{"formula": "the reaction Rh(EtCp)(chd)* → Rh(chd)* + (EtCp)* on Rh(211) precovered with 11.2 H per nm²", "case": "1.78 nm² cell, chd: 1,3-cyclohexadiene", "xc": "harmonic transition-state theory on rev-vdW-DF2", "remark": "this method missed its lab check on clean surfaces' barriers; the saddle has no imaginary mode on a rigid slab; an earlier saddle may be higher; may be too fast, as any rise to the separated fragments isn't counted", "log10 of the forward rate coefficient in s⁻¹ at 200 °C": 11.4, "log10 of the forward rate coefficient in s⁻¹ at 300 °C": 11.7, "log10 of the forward rate coefficient in s⁻¹ at 400 °C": 11.9, "log10(sr) at 300 °C, with sr the reactive sticking coefficient without blocking by the layer": 0.0}
{"formula": "transfer of one oxygen atom from HCHO* to the surface, leaving CH2*, on Ir(111) initially covered with 1.9 Cp rings/nm²", "case": "1.61 nm² cell", "xc": "harmonic transition-state theory on optB88-vdW//rev-vdW-DF2", "remark": "the same calculation in rev-vdW-DF2 missed its lab check on clean surfaces' barriers; the layer has a lower arrangement that the search missed", "log10 of the forward rate coefficient in s⁻¹ at 200 °C": 3.2, "log10 of the forward rate coefficient in s⁻¹ at 300 °C": 4.9, "log10 of the forward rate coefficient in s⁻¹ at 400 °C": 6.2}
{"formula": "bond-breaking step (CH3)3CNH2* → CH3C(CH2)(CH3)NH2* + H* on fluorine-precovered ruthenium (0001), 11.8 F nm⁻²", "case": "1.02 nm² cell", "xc": "harmonic transition-state theory on r²SCAN+rVV10//rev-vdW-DF2", "remark": "the same calculation in rev-vdW-DF2 missed its lab check on clean surfaces' barriers; the barrier may be too high, as the path starts above the reactants' lowest state; may be too fast, as any rise to the separated fragments isn't counted", "log10 of the forward rate coefficient in s⁻¹ at 200 °C": 0.3, "log10 of the forward rate coefficient in s⁻¹ at 300 °C": 2.3, "log10 of the forward rate coefficient in s⁻¹ at 400 °C": 3.7}